Calculated properties

Q: What does PBEsol give for C54 NbSi₂ (wavelength: 1550, thickness: 10)?
A: The CIE 1976 a,b chroma is 2, the solar-weighted absorptance of a planar surface is 49 %, the daylight transmittance at a film thickness of 10 nm is 16 %, the hyperbolic bandwidth is 0.00 eV and the reflectance contrast between polarisations at 1550 nm is 12 points.

Task: estimate the PBEsol result for AgTeSe (P3̄m1, No. 164) (wavelength: 633, thickness: 10).
Answer: CIE 1976 a,b chroma 1, solar-weighted absorptance of a planar surface 19 %, daylight transmittance at a film thickness of 10 nm 20 %, hyperbolic bandwidth 0.00 eV, reflectance contrast between polarisations at 633 nm 1 points and average C_abs/V of a small sphere in water (λ = 400–700 nm) 10.9 μm² per μm³